1. bare (1$\bar{1}$02) surface of α-Al$_{2}$O$_{3}$, ordered monolayer of the sulfonic acid C12H26O3S (R-SO3H → RSO3* + H*, R = dodecyl, H* on a surface anion), 1-molecule cell, 4.11 molecules/nm²: rev-vdW-DF2 (remark: this kind of calculation missed its lab check; such tilts were far too large) chain tilt angle from the surface normal 42 degrees
2. interstitial Cl in non-crystalline In-Zn oxide of metal ratio In:Zn = 1:5: HSE06 (relaxed in HSE06) (remark: a learned potential made the glass; not checked against measurements; a lower hop is often missed; one hop doesn't show how mobile it is) std. dev. over sites of the minimum single-hop Cl migration energy, charge state -1 0.36 eV
3. a-InZnO (In:Zn = 1:3), O atom (bonded to 1 In and 3 Zn; 3.79 Å from the defect) at an O vacancy holding one H (charge -1; as H on metal; the missing O was bonded to 2 In and 2 Zn; nearest metals Zn at 2.1 Å, In at 2.2 Å, In at 2.3 Å, Zn at 2.8 Å and Zn at 3.0 Å): HSE06 on r2SCAN geometries (remark: such values missed their lab check; a learned potential made the glass; it may ionize in a larger cell; metals trap two of the electrons, and in HSE06 such forms are almost never as stable as charge +1; the sign means little, as η is near 1) ¹⁷O NMR quadrupolar coupling parameter C_Q -3.92 MHz
4. reactant adduct in the vapor-phase protolysis step TaBr$_{5}$ + CH$_{3}$CH$_{2}$OH → Ta(CH$_{3}$CH$_{2}$O)Br$_{4}$ + HBr, spin-zero state: PW6B95-D3(BJ)//ωB97X-D3(BJ) (remark: not checked against measurements) relative enthalpy at 298 K (vs. separated reactants) -85.1 kJ mol⁻¹
5. IrSi (No. 62), bromine in an interstitial position, alternative low-energy site, Br kicks out a host Si atom and occupies its site, coordinated by 6 Ir and 2 Si, 0.14 Å from the nearest ideal Si position, with host Si displaced off-lattice: r2SCAN meta-GGA (remark: not checked against measurements; the lowest interstitial has a host atom off its site, which may take a high barrier to reach; the small cell strains the interstitial, raising its energy) ΔE without ZPE vs. the lowest-energy r2SCAN site (Br next to 6 Ir and 3 Si, host Si off-lattice) 0.03 eV
6. initially bare TiN(100), then modified (N replaced by 3 F: 2.8 per nm²), recoil ejection of F from the surface, kick along the outward normal to the F atom, which has 4 F-Ti bonds to the surface and lies 2.13 Å below the highest atom, 0.71 nm² cell at 0 K, one trajectory after a recoil of 7.93 eV: r2SCAN molecular dynamics (remark: the fragment may still share charge with the slab where its flight was stopped) m(F) within the atomic spheres at t = 54.36 fs 0.00 μ_B, m(F) within the atomic spheres at t = 65.52 fs 0.34 μ_B
7. α-cristobalite SiO$_{2}$(101) with single silanols (one OH per surface Si) at 4.9 per nm², reaction O-GeMe3* + O3 → O-GeMe2(OOOMe)* (oxidant's insertion; following O-H* + GeMe4 → O-GeMe3* + CH4; the grafted Ge is bonded to one O of the surface), periodic surface cell, 1.63 nm²: r2SCAN+rVV10 ΔZPE‡ (transition state minus adsorbed state) -0.01 eV, difference in zero-point energy between the transition state and the separated reactants 0.01 eV, ΔZPE_ads before reaction 0.02 eV, ΔZPE of reaction (separated reactants → product) 0.16 eV
8. the transition state of the gas-phase ligand exchange WBr5 + GeH4 → WHBr4 + GeH3Br, doublet path: ωB97X-D3(BJ) distance between the Ge and Br atoms of the bond being made 2.62 Å, forming-bond Ge-Br Mayer BO 0.50